Within SevenNet-0 (machine-learned potential), tetragonal ScTiHf2Pd12 (space group I4/mmm) is found to have a G_Hill of 43.74 GPa, a VRH Young's modulus of 120.3 GPa, a frequency of the highest optical mode at Γ in the computed cell of 186.3 1/cm, a mixing enthalpy with respect to P4/mmm ScHfPd6 and P4/mmm TiHfPd6 of 4.989 meV per atom, an isotropic Poisson ratio (VRH) of 0.375 and a polycrystalline longitudinal sound velocity of 4.408 km s⁻¹.
hexagonal HfZrSn (space group P-62m) was studied in PET-OMat-S (machine-learned potential), where its G_Hill equals 50.26 GPa, its VRH Young's modulus equals 131.0 GPa, its elastic stiffness coefficient c11 equals 181.8 GPa, its elastic stiffness coefficient c12 equals 78.65 GPa, its elastic stiffness coefficient c13 equals 88.17 GPa and its elastic stiffness coefficient c33 equals 133.7 GPa.
Within MACE-MPA-0 (machine-learned potential), Hf2NiZnN (space group P4/nmm) is found to have a G_Hill of 75.22 GPa, a VRH Young's modulus of 194.9 GPa, an elastic stiffness coefficient c11 of 215.2 GPa, an elastic stiffness coefficient c12 of 132.0 GPa, an elastic stiffness coefficient c13 of 117.9 GPa and an elastic stiffness coefficient c33 of 268.6 GPa.
Within EAM (force field), TiAg2 (space group P6/mmm) is found to have a G_Hill of 31.45 GPa, a VRH Young's modulus of 86.54 GPa, an elastic stiffness coefficient c11 of 174.0 GPa, an elastic stiffness coefficient c12 of 101.0 GPa, an elastic stiffness coefficient c13 of 66.48 GPa and an elastic stiffness coefficient c33 of 230.5 GPa.